Calculated properties

| compound | symmetry | theory | result |
|---|---|---|---|
| tetragonal Br₂I₂K₂Ni | I4/mmm | r2SCAN linear response | magnon bandwidth from linear-response theory 171 meV; Curie-Weiss temperature from linear response -548 K; spin-wave velocity vsw from linear-response theory 93.4 km/s |
| cubic CoIr₂S₄ | Fd3̄m | r2SCAN linear response | magnon bandwidth from linear-response theory 45 meV; Curie-Weiss temperature from linear response -211 K; spin-wave velocity vsw from linear-response theory 22.7 km/s |
| orthorhombic CoCsFeSe₃ | Ama2 | r2SCAN linear response | magnon bandwidth from linear-response theory 223 meV; Curie-Weiss temperature from linear response -1061 K; spin-wave velocity vsw from linear-response theory 59.5 km/s |
| NaOsO3 | Pm-3m | r2SCAN linear response | magnon bandwidth from linear-response theory 295 meV; Curie-Weiss temperature from linear response -771 K; spin-wave velocity vsw from linear-response theory 88.1 km/s |
| KCuMnS2 | I-4m2 | r2SCAN linear response | magnon bandwidth from linear-response theory 66 meV; Curie-Weiss temperature from linear response -570 K; spin-wave velocity vsw from linear-response theory 27.0 km/s |
| tetragonal CuFe₂LiTe₄ | I4̄2m | r2SCAN linear response | magnon bandwidth from linear-response theory 128 meV; Curie-Weiss temperature from linear response -922 K; spin-wave velocity vsw from linear-response theory 61.5 km/s |
| orthorhombic F₄NaNi | Cmc2₁ | r2SCAN linear response | magnon bandwidth from linear-response theory 218 meV; Curie-Weiss temperature from linear response -199 K; spin-wave velocity vsw from linear-response theory 84.7 km/s; mean-field T_N from linear-response exchange constants 301 K |
| tetragonal F₆NiPdRb₂ | P4/mmm | r2SCAN linear response | magnon bandwidth from linear-response theory 266 meV; Curie-Weiss temperature from linear response -668 K; spin-wave velocity vsw from linear-response theory 75.3 km/s |